Computed values

compound	case	functional	remark	minimum bond distance r_min(In–C) [Å]	length of the longest indium–carbon bond [Å]	shortest In–O bond length to the surface [Å]	distance from In to the farthest surface O atom bonded to it [Å]	height relative to the topmost heavy atom of the surface before adsorption [Å]
hydroxylated hexagonal (wurtzite) ZnO(101̄0) with terminal OH at 3.0, bridging OH at 3.0 and H₂O at 3.0 per nm²	In atom (in C2H6In; bonded to 2 C, and to 2 O of the surface) of the adsorbed product of the step O-H* + InMe3 → O-InMe2* + CH4, coverage 0.75 per nm²	r2SCAN+rVV10	the product may have lower forms	2.14	2.15	2.14	2.24	1.5